Calculated properties

DFT (PBEsol) gives Co2Hf3Ge4 [C2/m] a density of states within about 0.2 eV of the Fermi level of 0.593 states/eV per atom, a shear modulus (Hill average) of 73.47 GPa, a Young's modulus (Hill average) of 190.8 GPa, a Poisson's ratio (Hill average) of 0.299, a longitudinal speed of sound in a polycrystal of 4.802 km/s and a transverse speed of sound in a polycrystal of 2.572 km/s.

DFT (r2SCAN) gives the (101̄0) surface of PtCo₄Fe [No. 191] (d_slab = 6.9 Å) a density of states within about 0.2 eV of the Fermi level of 0.688 states/eV per atom, a spin polarisation near the Fermi level of -63.78 % and a largest spin moment on one atom of 3.091 μB.

EV93 predicts that Cu₂NpGe₂ [No. 139] has a density of states within about 0.2 eV of the Fermi level of 1.055 states/eV per atom, a spin polarisation near the Fermi level of 78.19 % and a largest spin moment on one atom of 3.768 μB. Experiment gives it an ordered moment of 1.2 μB (ThCr2Si2 type, for Np).

HISS predicts that the (010) surface of Zn₂NiPd₃ [No. 65] (d_slab = 12.7 Å) has a density of states within about 0.2 eV of the Fermi level of 0.236 states/eV per atom, a spin polarisation near the Fermi level of 4.63 % and a largest spin moment on one atom of 1.015 μB.

OFR2 gives the (101) surface of TiLaSb₂ [No. 129] (d_slab = 11.9 Å) a density of states within about 0.2 eV of the Fermi level of 1.011 states/eV per atom.

HISS+SOC predicts that Al₃ZnRu₂ [No. 123] has a density of states within about 0.2 eV of the Fermi level of 0.189 states/eV per atom.

hybrid DFT (HSE06) gives the (10-10) surface of Mg3Y3PtPd2 [P-62m] (6.3 Å film) a density of states within about 0.2 eV of the Fermi level of 0.626 states/eV per atom.

DFT-LDA predicts that the (100) surface of FeMnYSi₂ [No. 119] (d_slab = 3.8 Å) has a density of states within about 0.2 eV of the Fermi level of 1.020 states/eV per atom, a spin polarisation near the Fermi level of -29.64 % and a largest spin moment on one atom of 2.921 μB.

hybrid DFT (HSE06) predicts that the (101̄0) surface of AgCa₂ [No. 189] (d_slab = 21.2 Å) (remark: doubtful) has a density of states within about 0.2 eV of the Fermi level of 0.639 states/eV per atom.

DFT (PBEsol) gives a (112̄0) surface slab of Al₆Cu₃Ir (≈8 Å thick, Al → Co substitution at the outermost Al sites) a density of states within about 0.2 eV of the Fermi level of 0.735 states/eV per atom, a spin polarisation near the Fermi level of -45.56 % and a largest spin moment on one atom of 1.594 μB.

hybrid DFT (HSE06) gives the (101) surface of In₂AuSc₃ [No. 123] (d_slab = 12.7 Å) a density of states within about 0.2 eV of the Fermi level of 0.464 states/eV per atom.

DFT (PBEsol) predicts that a (110) film of ScHfZn2 (about 9 Å thick, with Y for the outermost Hf) has a density of states within about 0.2 eV of the Fermi level of 1.049 states/eV per atom.